1T-CrS2 was studied in MACE-MPA-0 (machine-learned potential) (remark: doubtful: it includes the strain energy of another functional's geometry), where its formation energy equals -0.51 eV per atom.

MnAl3BC2 (P63/mmc) was studied in PBE, where its formation energy equals 0.36 eV per atom.

Within MACE-MPA-0 (machine-learned potential), Cd5S3Se2 (R3m) is found to have a formation energy of -0.63 eV per atom.

La4Ti3O12 (R-3) was studied in PW91 (remark: doubtful: it includes the strain energy of another functional's geometry), where its formation energy equals -3.36 eV per atom.

Within PBE+U, Pt2FeCa7O12 (R32) is found to have a formation energy of -2.57 eV per atom.

Within PBE, Sn2SeTe (R-3m) is found to have a formation energy of -0.35 eV per atom.

AlGa2BN2As2 (P3m1) was studied in WC, where its formation energy equals -0.33 eV per atom.

Within LAK, orthorhombic SnCsBr3 (Pnma) is found to have a formation energy of -1.53 eV per atom.